DFT results

the RPA on a reaction (on r2SCAN's orbitals) run on Mg2FeH6 (Fm-3m), reaction: release_H2 finished: RPA H2 release energy = 0.85 eV per molecule
r2SCAN meta-GGA run on monoclinic Na3Os2Sb5 (No. 7) finished: E_f = -0.2 eV atom⁻¹
HSEsol run on tetragonal PbMg2O4 (No. 91) finished: E_f = -2.0 eV atom⁻¹
r2SCAN+D4 run on trigonal Ge2Sb2Po5 (No. 164) finished: shear modulus G = 25 GPa, E = 63 GPa
r2SCAN+rVV10 run on monoclinic Re2BrCl7 (No. 13) finished: shear modulus G = 12 GPa, E = 30 GPa
r2SCAN meta-GGA run on cubic Nb4P3 (No. 220) finished: shear modulus G = 77 GPa, E = 205 GPa
r2SCAN meta-GGA run on tetragonal Zr3TaWN3 (No. 129) finished: bulk modulus K = 254 GPa
r2SCAN+rVV10 run on monoclinic Ag2CdGeTe2Se2 (No. 5) finished: calculated density = 5.91 g cm⁻³, energy relative to competing phases = 33 meV atom⁻¹, cohesive energy per atom = 3.00 eV atom⁻¹
PET-MAD, harmonic, on a structure that the potential relaxed and DFT didn't run on monoclinic Ba3Zn3N4 (No. 5) finished: lowest Γ-point optical phonon frequency from a machine-learned potential (negative if imaginary) = 72 cm⁻¹, highest Γ-point phonon frequency without LO-TO splitting (machine-learning potential) = 680 cm⁻¹, lowest phonon frequency at cell-doubling wavevectors from a machine-learning potential (negative if imaginary) = 35 cm⁻¹, most negative phonon frequency (MLIP, 0 if no imaginary modes) = 0 cm⁻¹, highest phonon frequency from a machine-learned interatomic potential = 707 cm⁻¹, mean phonon frequency ⟨ω⟩ (MLIP) = 245 cm⁻¹
r2SCAN+U run on CsNiO2 (Cmce) finished: bulk modulus K = 41 GPa
r2SCAN+rVV10 run on tetragonal Y2HgS4 (No. 119), (103) surface finished: E_surf = 0.7 J m⁻²
r2SCAN+rVV10 run on W3Se5S5 (P1) finished: calculated density = 6.19 g cm⁻³, energy relative to competing phases = 28 meV atom⁻¹, cohesive energy per atom = 4.73 eV atom⁻¹
r2SCAN meta-GGA run on orthorhombic BaLa5Ir3 (No. 61) finished: net spin moment = 0.0 μB per atom
r2SCAN+U run on tetragonal RbNiO2 (No. 122) finished: atomic volume = 16 A^3/atom
r2SCAN+U+rVV10 run on orthorhombic LaFe3O6 (No. 33) finished: calculated band-gap energy = 2.5 eV
r2SCAN+U+rVV10 run on triclinic MnInO(AsO4) (No. 1) finished: calculated E_g^dir = 0.90 eV